{"compound": "the aqueous equilibrium [MoO2(C2H4NO2)(C2H5NO2)(OH)] ⇌ [MoO3(C2H4NO2)(C2H5NO2)]⁻ + H⁺", "system": "ligand, in any protonation state: glycinate", "method": "ωB97M-V/SMD//B3LYP-D4 with 12 explicit outer waters", "remark": "this method missed its lab check; the method's mean absolute error on like measurements is 1.6 log units", "ionisation constant pKa at 25 °C": 1.0, "standard reaction free energy ΔG° at 25 °C [kJ mol⁻¹]": 5.5}
{"compound": "deprotonation of aqueous [WO₂(H₃SiO₄)(OH)(H₂O)₂] to give [WO₃(H₃SiO₄)]⁻, 2 H₂O and H⁺", "system": "ligand, in any protonation state: silicate", "method": "ωB97M-V/SMD//B3LYP-D4 with 12 explicit outer waters plus a DLPNO-CCSD(T) correction found without them", "remark": "the same calculation in ωB97M-V/SMD missed its lab check; the method's mean absolute error on like measurements is 1.9 log units", "ionisation constant pKa at 25 °C": 2.3}
{"compound": "aqueous deprotonation reaction [Ir(OH)₃(H₂O)₃]⁺ → [Ir(OH)₄(H₂O)₂] + H⁺", "method": "LC-ωPBE-D3(BJ)/SMD//B3LYP-D4 with no outer waters and a literature proton hydration energy", "remark": "the same calculation in ωB97M-V/SMD missed its lab check; the method's mean absolute error on like measurements is 4.1 log units", "ionisation constant pKa at 25 °C": 1.8}
{"compound": "aqueous protolytic equilibrium [Co(H₂O)₆]²⁺ ⇄ [Co(OH)(H₂O)₅]⁺ + H⁺", "method": "r2SCAN-D4/SMD//B3LYP-D4 with 12 explicit outer waters", "remark": "the same calculation in ωB97M-V/SMD missed its lab check; the method's mean absolute error on like measurements is 2.6 log units", "ionisation constant pKa at 25 °C": 4.7}
{"compound": "H⁺ dissociation from aqueous [Zn(OH)₃(H₂O)]⁻ to form [Zn(OH)₄]²⁻", "method": "LC-ωPBE-D3(BJ)/SMD//B3LYP-D4 with no outer waters and a literature proton hydration energy", "remark": "the same calculation in ωB97M-V/SMD missed its lab check; the method's mean absolute error on like measurements is 4.1 log units", "ionisation constant pKa at 25 °C": 17.9}
{"compound": "the aqueous equilibrium [Zn(OH)2(H2O)3] ⇌ [Zn(OH)3(H2O)]⁻ + H2O + H⁺", "method": "PBE0-D3(BJ)/SMD//B3LYP-D4 with no outer waters and a literature proton hydration energy", "remark": "the same calculation in ωB97M-V/SMD missed its lab check; the method's mean absolute error on like measurements is 4.1 log units", "ionisation constant pKa at 25 °C": 10.8}
{"compound": "acid dissociation C₃H₅N₂⁺ ⇌ C₃H₄N₂ + H⁺ in water", "system": "ligand, in any protonation state: pyrazole", "method": "ωB97M-V/C-PCM//B3LYP-D4 with no outer waters and a literature proton hydration energy", "remark": "the same calculation in ωB97M-V/SMD missed its lab check", "ionisation constant pKa at 25 °C": -2.1}
{"compound": "the aqueous equilibrium [Co(C3H4N2)(H2O)5]³⁺ ⇌ [Co(C3H4N2)(OH)(H2O)4]²⁺ + H⁺", "system": "ligand, in any protonation state: pyrazole", "method": "PBE0-D3(BJ)/SMD//B3LYP-D4 with no outer waters and a literature proton hydration energy", "remark": "the same calculation in ωB97M-V/SMD missed its lab check; the method's mean absolute error on like measurements is 4.1 log units", "ionisation constant pKa at 25 °C": -5.1}